Calculated properties

crystal & case & functional & CBM depth below vacuum [eV] \\
\hline
Bi2Sb4Se3Te6 & sheet, +4% biaxial strain in its plane & HSE06 & 4.97 \\